Simulation summary

According to transition-state theory on r2SCAN+rVV10 with PBEsol's prefactor, a single In atom adsorbed at an A-type, square-microfaceted step of Rh(111) (remark: this method missed its lab check on barriers; the slab's magnetism may be an artefact) has a rate per path of descending the step by a hop (25 °C) of 8e+06 s⁻¹, a rate per path of descending the step by a hop (100 °C) of 8.6e+07 s⁻¹, a rate per path of descending the step by a hop (250 °C) of 1.3e+09 s⁻¹ and a rate per path of descending the step by a hop (400 °C) of 5.8e+09 s⁻¹.